formula, symmetry, system, functional, remark, result
Sn2HgZnTl4S8, No. 3, -, GGA-PBEsol, -, cell volume per atom 26.3 Å3/atom
IrWNbTa2, No. 42, -, PBEsol+DMFT, -, largest screened d-shell local moment in the paramagnetic phase 0.000 μ_B; largest unscreened (instantaneous) d-shell local moment 1.705 μ_B; quasiparticle mass renormalisation 1.014
PdTl2ClBr3, No. 38, "(0 1 0) face, 15.2 Å slab", PET-OMat-S (machine-learned potential), -, surface energy γ 0.12 J/m²
Sn3Cu2, No. 167, "(0001) face, 7.9 Å slab", HSE, doubtful, electronic DOS in a window of about ±0.2 eV centered on the Fermi energy 0.508 states/eV per atom
FeSeS, No. 14, -, r2SCAN+rVV10, -, formation energy from the elements -0.48 eV/atom
ZnGaInO4, No. 160, "Re replacing Ga, 1-in-4 replacement", optB88-vdW, doubtful: it includes the strain energy of another functional's geometry, energy of substitution 4.29 eV
InRh4Se8, No. 216, "(0 0 1) face, 15.8 Å slab", BEEF-vdW, -, calculated electronic band gap 0.00 eV
GaAl2Ir3Sr3Ba3, No. 8, -, r²SCAN, -, formation energy from the elements -0.48 eV/atom
NbTaC, No. 156, "vanadium replacing Nb, dopant: V, 16.7%", PBEsol+DMFT, -, largest screened d-shell local moment in the paramagnetic phase 0.138 μ_B; largest unscreened (instantaneous) d-shell local moment 1.795 μ_B
Ga5InSr3Ba2, No. 187, "Pb replacing Ga (3-fold site), 1-in-20 replacement", LDA, -, electronic DOS in a window of about ±0.4 eV centered on the Fermi energy 0.574 states/eV per atom
GdCr2Si2, I4/mmm, "(100) surface, 3.8 Å film", GGA-PBEsol, -, work function Φ 4.09 eV
ZrHfCTe, No. 164, "(11-20) face, 3.5 Å slab", r²SCAN, -, surface energy γ 1.23 J/m²